Computed values

* InP [F-43m], in tension along [110], other stresses relaxed: r²SCAN In-P bond length (most elongated bond of this type) under a tensile strain of 0% 2.558 angstrom, In-P bond length (most elongated bond of this type) under a tensile strain of 1% 2.565 angstrom, In-P bond length (most elongated bond of this type) under a tensile strain of 2.5% 2.575 angstrom, In-P bond length (most elongated bond of this type) under a tensile strain of 5% 2.596 angstrom, In-P bond length (most elongated bond of this type) under a tensile strain of 7.5% 2.618 angstrom, In-P bond length (most elongated bond of this type) under a tensile strain of 10% 2.642 angstrom